Calculated properties

| crystal | system | method | remark | stable charge state q at EF = EV (Al0.25Ga0.75N) [e] | stable charge q at the Al0.25Ga0.75N conduction-band edge Fermi level position [e] |
|---|---|---|---|---|---|
| DB_N + F (N back-bonded to 2 Ga and 1 Al) near the Al2O3/Al0.25Ga0.75N(0001) interface | at a depth of 1.3 Å in Al0.25Ga0.75N, measured from interface 2 between its N face (000-1) and Al2O3 | TASK | one site in one model; shallow levels aren't counted; a lower structure may be missing; the passivant doesn't stay bonded at the defect; the defect moves or rebonds away from this site | 0.00 | -2 |
| Ga dangling-bond site backed by three N and substituted with Ge, near the interface of SiO2 on the polar orientations of Al0.25Ga0.75N | 0.6 Å into Al0.25Ga0.75N from its metal-face (0001) plane, which forms interface 1 with SiO2 | r²SCAN | one site in one model; shallow levels aren't counted; includes a wider rearrangement of the stack | 2 | 0.00 |